c-In2O3, Ni_In defect, charge 0, spin 1/2, on the In site with 6 O at a mean 2.18 Å, about Ci symmetry, nucleus: In with 6 O at 2.14 to 2.27 Å, 3.3 Å from the atom with the most spin, mean of 2 alike by HSE06 (remark: the isotropic part lacks core polarization) → isotropic ¹¹⁵In hyperfine coupling a -13.9 MHz, axial ¹¹⁵In hyperfine coupling b (A∥ = a + 2b) 0.58 MHz
InGaZnO4 (No. 10), Ag_Ga defect, Ga and Zn ordered in rows, charge -1, spin 1/2, about Cs symmetry, nucleus: In with 6 O at 2.16 to 2.23 Å, 3.68 Å from the atom with the most spin by r2SCAN on HSE06 geometries (remark: the isotropic part lacks core polarization) → isotropic ¹¹⁵In hyperfine coupling a -15.7 MHz, axial ¹¹⁵In hyperfine coupling b (A∥ = a + 2b) 0.71 MHz